DFT results

compound  space group  system  functional  remark  ω_max(Γ) [1/cm]
HfCuSn  P63mc  +2% uniaxial strain along [1-100]  MACE-MPA-0 (machine-learned potential)  without LO-TO splitting  204
tetragonal Al3 Pd1 Sr1  I4mm  -  r2SCAN  without LO-TO splitting  307
rhombohedral Ca1 Cl1 N1 Sr1  R3m  -  r2SCAN  without LO-TO splitting  418
InAl3P4  P3m1  -  SG4  without LO-TO splitting  453